When In substituting for Al in Ca2Pd4AlGe3 (P-4m2) (1 in 4) is calculated with r²SCAN, the substitution energy is 0.49 eV.